{"formula": "DyAsTe", "sg": "Pnma, orthorhombic", "xc": "r2SCAN", "mean Bader charge (Dy) [e]": 1.71, "mean Bader charge (As) [e]": -0.64, "mean Bader charge (Te) [e]": -1.07}